First-principles data

1. MgBr6 [P-1]: r²SCAN+rVV10 volume per atom 30 Å³/atom
2. Cu2BSe3 [Cmc2_1]: DFT (r2SCAN) resistivity × MFP, worst axis 34.3 ×10⁻¹⁶ Ω m²